DFT results

Within r2SCAN+rVV10, H2NpO6P2 (space group P-3m1, No. 164) is found to have a n(P 3p) per atom summed over filled states of 1.4, a centroid of the occupied P 3p PDOS (E_VBM = 0) of -6.59 eV, a n(O 2p) per atom summed over filled states of 4.9 and a centroid of the occupied O 2p PDOS (E_VBM = 0) of -4.05 eV.
Within r²SCAN, Ba3O9Ru2Ta (space group P63/mmc, No. 194) is found to have a T_C of 39 K, a mean-field ordering temperature of 55 K, an asymptotic Curie temperature of 55 K and a total magnon bandwidth W_mag of 77 meV.
Within r2SCAN+rVV10, Fddd TiGe2(010) on P63/mmc AuSn(0001) is found to have a work of separation (WoS) of 1.62 J m-2 and a Φ(film) − Φ(substrate) of 0.57 eV.
S_{N} in N2O3Zr3 (space group Cmcm, No. 63) (in the growth that favours it most) was studied in r2SCAN with HSE06 band edges, where its formation energy E_f of the defect with charge +1 for a Fermi level at the top of the valence band equals -0.24 eV.
Within r²SCAN, Au2Sr8Zn (space group C2/m, No. 12) is found to have a gold electric field gradient (V_zz) of 0.43 ×10²¹ V/m², an EFG asymmetry (Au) of 0.06, a magnitude of C_Q(Au) of 5.68 MHz, a highest Au NQR frequency of 2.84 MHz and a zinc electric field gradient (V_zz) of 3.69 ×10²¹ V/m².
Within r²SCAN, Cr3Mn (space group Immm) (remark: elastically unstable) is found to have an elastic tensor component C44 of -22.8 GPa.
Within r2SCAN + SOC, electrons in the conduction band of Cs2Hg3S8Sn2 (space group P-1, No. 2) is found to have a (PF/τ)_max (900 K, abs(S) ≥ 100 μV/K) of 12 ×10¹⁰ W/(m K² s).
Al3Au6La2 (space group R-3c, No. 167) was studied in r²SCAN, where its gold electric field gradient (V_zz) equals 15.7 ×10²¹ V/m² and its EFG asymmetry (Au) equals 0.70.